Computed values

Compound; Space group; System; Theory; Remark; Electron band mass [m₀]
magnesium zinc molybdenum nitride MgZnMo2N4; P-3m1; -; r2SCAN+rVV10; -; 0.70
LiAlO2; P63/mmc; at 4 GPa; GLLB-SC; -; 0.57
strontium peroxide (SrO2); Pnma; +1.5% biaxial strain in (010), no Poisson relaxation; HLE17; doubtful: the k-points may have missed a band edge, or a crossing of bands; 1.39
RaSrSTe; R3m; in the BaSrSTe lattice; HSE06; -; 0.39
rubidium potassium lithium phosphide RbKLiP; P21/m; -; r²SCAN; -; 0.23
ordered Sn0.5Ge0.5O2; Cmmm; (100) biaxial strain, ε = +1.2%; r²SCAN; -; 0.21
C2H8Cl2N4S2Zn; P-1; -; PBEsol; doubtful; 6.56
carbon diselenide (CSe2); P42/mnm; sheared by +2.25% between the [110] and [001] axes; rev-vdW-DF2; -; 1.24
C4Br4S3; P-1; -; HSE06+D3(BJ); -; 1.46
zirconium germanate (ZrGeO4); Cm; in the TiGeO4 lattice; r²SCAN; doubtful: two programs disagree under PBEsol; 0.64
Ca2TeF2; P-3m1; -1.5% biaxial strain in the (11-20) plane, other dimensions held; vdW-DF2; -; 0.49
Sr3RhC3P2N; Pm; -; HSE06; -; 1.94
Na5CuO2Te; P4/mmm; sheared by +3.6% between the [100] and [001] axes; PBEsol; -; 0.47
CsPbSiO3F; P-6m2; -; r2SCAN-L; -; 0.96
C10H6Cl2N2S2; P-1; external pressure of 4 GPa; HSE06+D3; -; 0.78
HfSnS3Se; Pm; -; HSE06+D3(BJ); -; 0.37
RbSbSeTe; R3m; in the KSbSeTe lattice; PBEsol; -; 0.15
C4H12Si; Pnma; external pressure of 4 GPa; rVV10; -; 0.59
SrTaNO2; P4mm; -; SCAN; -; 0.52
potassium cadmium titanium oxide K2CdTiO4; I-4; -; HSE06; doubtful: it relaxed to a cell whose proportions differ from the given one's by over 8%; 0.65
HfZrMo4O16; C2; +1% biaxial strain in the (001) plane; PBEsol; -; 1.64
SnIBr2; C2/m; -; r2SCAN+D3(BJ); -; 0.81
CO2-III; Cmce; at 4 GPa; r2SCAN+D3(BJ); -; 1.22
anticotunnite lithium oxide; -; -; HSE06; -; 0.77